Computed values

At the PBEsol ΔSCF on r2SCAN+rVV10 geometries level, a C atom (bonded to 3 H and S) of intact adsorbed MeSH on amorphous HfO2 with 6.7 OH per nm² (coverage 0.84 per nm²) (remark: its lab check passed, but had no case like this; one small patch, and a learned potential made the glass) shows a core-level C 1s binding energy (from the vacuum level of the adsorbate-free surface, calibrated to one measured line) of 290.28 eV.
According to r2SCAN ΔSCF on r2SCAN+rVV10 geometries, a C atom (in C5HF6O2; bonded to O and 2 C; one of 2 alike) of reacted hexafluoroacetylacetone (enol) (split into C5HF6O2 (on Mo) and H (on O)) on O(2×1)/Mo(110) with threefold-hollow adsorption at θ_O = 0.5 (surface coverage 0.89 nm⁻²) (remark: its lab check passed, but had no case like this; other products may be lower) has a core-level C 1s binding energy (from the Fermi level, calibrated to one measured line) of 284.72 eV.
According to HSE06 ΔSCF on r2SCAN+rVV10 geometries, a C atom (in C9H23HfN3; bonded to 3 H and N; C-N 1.46 Å) of the adsorbed product of the step O-Hf(NEtMe)3* + H → O-Hf(NEtMe)2(NMeCHMe)* + H2 (earlier: Hf(NEtMe)4 binds at O-H and loses NEtMe as HNEtMe) on α-cristobalite SiO2(101) with 4.9 single silanols per nm² (coverage 0.61 per nm²) (remark: its lab check passed, but had no case like this; the product may have lower forms) has a core-level C 1s binding energy (from the vacuum level of the adsorbate-free surface, calibrated to one measured line) of 291.21 eV.
At the PBEsol ΔSCF on r2SCAN+rVV10 geometries level, a C atom (bonded to 3 H and C; one of 4 alike) of intact adsorbed Zr(NEtMe)4 on clean α-Al$_{2}$O$_{3}$(0001) (surface coverage 0.73 nm⁻²) (remark: its lab check passed, but had no case like this) shows a core-level C 1s binding energy (from the vacuum level of the adsorbate-free surface, calibrated to one measured line) of 289.90 eV.
At the r2SCAN ΔSCF on r2SCAN+rVV10 geometries level, a C atom (in C2H6N; bonded to 3 H and N; one of 2 alike) of reacted Ta(NMe2)5 (split into C8H24N4Ta (on Co and Si) and C2H6N (on Si)) on bare CoSi2(111), ending in a Si-Co-Si trilayer (coverage 0.91 per nm²) (remark: its lab check passed, but had no case like this; other products may be lower) shows a core-level C 1s binding energy (from the Fermi level, calibrated to one measured line) of 285.23 eV.
According to r2SCAN ΔSCF on r2SCAN+rVV10 geometries, a C atom (bonded to O and 3 C; C-O 1.41 Å, C-C 1.53 to 1.54 Å) of gaseous bis(1-dimethylamino-2-methyl-2-propoxo)germanium (Ge(dmamp)2) (isolated gas-phase molecule) has a core-level C 1s binding energy (from the vacuum level, calibrated to one measured line) of 291.31 eV, a core-level C 1s binding-energy shift (relative to C bonded to 4 H in gaseous CH4) of 0.47 eV, an initial-state part of the C 1s shift (relative to C bonded to 4 H in gaseous CH4) of 1.87 eV and a final-state (screening) part of the C 1s shift (relative to C bonded to 4 H in gaseous CH4) of -1.40 eV.
According to PBEsol ΔSCF on r2SCAN+rVV10 geometries, a C atom (in C5MoO5; bonded to O and Mo; C-O 1.14 Å, C-Mo 2.00 Å; one of 2 alike) of reacted Mo(CO)6 (split into C5MoO5 (on Ir and O) and CO (on Ir)) on Ir(111), with a quarter layer of O in fcc hollows (2×2) (coverage 0.98 per nm²) (remark: its lab check passed, but had no case like this; other products may be lower) has a core-level C 1s binding energy (from the Fermi level, calibrated to one measured line) of 285.74 eV.
According to r2SCAN ΔSCF on r2SCAN+rVV10 geometries, a C atom (bonded to 3 H and Si; C-Si 1.85 Å) of intact adsorbed SiMe2(NMe2)2 on clean AlN(10$\bar{1}$0) surface (surface coverage 1.08 nm⁻²) (remark: its lab check passed, but had no case like this; at best metastable, as a reacted form is lower) has a core-level C 1s binding energy (from the vacuum level of the adsorbate-free surface, calibrated to one measured line) of 289.98 eV.
According to PBEsol ΔSCF on r2SCAN+rVV10 geometries, a C atom (in C5H7O2; bonded to 3 H and C; one of 2 alike) of reacted acetylacetone (enol) (split into C5H7O2 (on Zr) and H (on O)) on hydroxylated monoclinic ZrO$_{2}$($\bar{1}$11) surface (4.5 bridging OH/nm²) (surface coverage 0.75 nm⁻²) (remark: its lab check passed, but had no case like this; other products may be lower) has a core-level C 1s binding energy (from the vacuum level of the adsorbate-free surface, calibrated to one measured line) of 289.78 eV.
At the HSE06 ΔSCF on r2SCAN+rVV10 geometries level, a C atom (bonded to 3 C) of gaseous 1-ethylcyclopentadiene (EtCpH) (isolated gas-phase molecule) shows a core-level C 1s binding energy (from the vacuum level, calibrated to one measured line) of 289.99 eV and a core-level C 1s binding-energy shift (relative to C bonded to 4 H in gaseous CH4) of -0.85 eV.
According to r2SCAN ΔSCF on r2SCAN+rVV10 geometries, a C atom (in C8H10ORu; bonded to O and Ru, and to 2 Ru of the surface) of reacted RuCpEt(CO)2 (split into C8H10ORu (on Ru) and CO (on Ru)) on clean Ru(0001) surface (surface coverage 0.99 nm⁻²) (remark: its lab check passed, but had no case like this; other products may be lower) has a core-level C 1s binding energy (from the Fermi level, calibrated to one measured line) of 285.58 eV.
At the RPBE ΔSCF on r2SCAN+rVV10 geometries level, a C atom (bonded to 3 H and C) of intact adsorbed acetic acid on clean Rh(111) surface (surface coverage 1.01 nm⁻²) (remark: the hole is probably overscreened in this small cell; a charge-transfer final state, so the main line may lie higher) shows a core-level C 1s binding energy (from the Fermi level, calibrated to one measured line) of 285.89 eV.
According to RPBE ΔSCF on r2SCAN+rVV10 geometries, a C atom (bonded to 3 H and Si; one of 2 alike) of intact adsorbed SiMe2(NMe2)2 on clean Co(0001) surface (surface coverage 1.19 nm⁻²) (remark: its lab check passed, but had no case like this; the hole is probably overscreened in this small cell) has a core-level C 1s binding energy (from the Fermi level, calibrated to one measured line) of 284.67 eV.
At the HSE06 ΔSCF on r2SCAN+rVV10 geometries level, a C atom (bonded to 3 H and C) of gaseous ethylbenzene (PhEt) (isolated gas-phase molecule) shows a core-level C 1s binding energy (from the vacuum level, calibrated to one measured line) of 290.46 eV and a core-level C 1s binding-energy shift (relative to C bonded to 4 H in gaseous CH4) of -0.38 eV.
According to RPBE ΔSCF on r2SCAN+rVV10 geometries, a C atom (bonded to O and 2 C; one of 4 alike) of gaseous bis(acetylacetonato)tin (Sn(acac)2) (isolated gas-phase molecule) has a core-level C 1s binding energy (from the vacuum level, calibrated to one measured line) of 292.02 eV and a core-level C 1s binding-energy shift (relative to C bonded to 4 H in gaseous CH4) of 1.18 eV.
According to r2SCAN ΔSCF, an added C atom (bonded to 1 Ti at 1.87 Å and 2 Hf at 2.00 to 2.08 Å; 2.1 Å into the amorphous HfO2 from the electrode's outer plane) at C on O's site (2.1 Å into the amorphous HfO2 from the electrode's outer plane) in a stack of TiN(001)/a-HfO$_{2}$/a-SiO$_{2}$/TiN(001) with 1.7 nm⁻² of excess O (remark: atoms' shifts narrowly missed their lab check; one small model of the interface; includes a wider rearrangement of the stack; the oxide's binding energies are probably too high) has a core-level C 1s binding energy (from the Fermi level, calibrated to one measured line) of 280.63 eV.